Calculated properties

rev-vdW-DF2 run on WBr₅ adsorbed on the I-precovered (5.6 nm⁻²), Si-terminated (112) surface of tetragonal WSi₂, periodic surface cell of 1.24 square nanometres (remark: the surface itself rearranges; the layer has a lower arrangement that the search missed; may include a further rebuilding of the surface) finished: longest W-Br bond length within the adsorbate = 2.48 Å